Crystal & Case & Functional & Remark & ¹¹B isotropic HFCC [MHz] & b(¹¹B) (A∥ = a + 2b) [MHz] \\
\hline
c-BN & C$_{\mathrm{B}}$–O$_{\mathrm{N}}$ complex, charge +1, spin 1/2, about C3v symmetry, nucleus: B with 4 N at 1.55 to 1.60 Å, 2.57 Å from the atom with the most spin, mean of 6 alike & r²SCAN on HSE06 geometries & in a test radical the isotropic part was over 25% off the all-electron value & 6.82 & 1.41 \\